Q: What does DFT (LDA) give for a (110)-oriented In2SnSe surface (I-42d) (9.0 Å film)?
A: The CBM depth below vacuum is 4.2 eV.

Q: What does DFT-HSE06 give for a (11-20) surface slab of ZnAlPS (about 13 Å thick (on the ordered crystal's own axes), with Sb for the outermost P)?
A: The CBM depth below vacuum is 3.7 eV.

Task: estimate the DFT-r2SCAN result for a two-dimensional (2D) nanosheet of Bi4Sb2SeTe8.
Answer: CBM depth below vacuum 4.4 eV

Q: What does DFT-PBEsol give for a (010)-oriented NaO2Br surface (P21/c) (5.7 Å film)?
A: The CBM depth below vacuum is 2.8 eV.

Task: estimate the DFT-HSE06 result for a (100)-oriented KCd2F5 surface (Immm) (3.5 Å film).
Answer: CBM depth below vacuum 2.7 eV

Task: estimate the vdW-DF-cx result for the (100) surface of Y2VAsO8 (I-4m2) (10.6 Å film).
Answer: CBM depth below vacuum 4.2 eV

Q: What does DFT-r2SCAN give for a (100) surface slab of CsAgBr2 (about 10 Å thick, with Cu for the outermost Ag)?
A: The CBM depth below vacuum is 2.5 eV.

Task: estimate the WC result for the (11-20) surface of LiMgH3 (R-3) (5.0 Å film).
Answer: CBM depth below vacuum 2.1 eV

Task: estimate the HSE12 result for a (110)-oriented WTiO4 surface (I41md) (7.1 Å film) (remark: doubtful).
Answer: CBM depth below vacuum 4.3 eV

Task: estimate the DFT (LDA) result for a two-dimensional (2D) nanosheet of ordered GeSe0.5Te0.5 (Pmc21) (3 layers) (remark: doubtful: the cells may differ in a second way, such as a distortion that only some of them made, so their differences needn't come from the stated change).
Answer: CBM depth below vacuum 3.9 eV

Task: estimate the DFT-PBEsol result for the (001) surface of MgB2C2 (Pnnm) (9.7 Å film).
Answer: CBM depth below vacuum 3.8 eV

Q: What does DFT-PBEsol give for a (010)-oriented Ba3Cu2O5 surface (Immm) (6.1 Å film)?
A: The CBM depth below vacuum is 3.0 eV.

Task: estimate the DFT-PBEsol result for a (110)-oriented triclinic CuWO4 surface (10.3 Å film) (remark: not the ground state).
Answer: CBM depth below vacuum 6.4 eV

Task: estimate the HISS result for a (001)-oriented Mg2SiO4 surface (Fddd) (13.5 Å film).
Answer: CBM depth below vacuum 2.6 eV

Q: What does DFT-r2SCAN give for a (100)-oriented BaYNO surface (Pca21) (3.6 Å film)?
A: The CBM depth below vacuum is 1.3 eV.

Task: estimate the BEEF-vdW result for a (010)-oriented TeSO4 surface (Ima2) (12.3 Å film).
Answer: CBM depth below vacuum 4.4 eV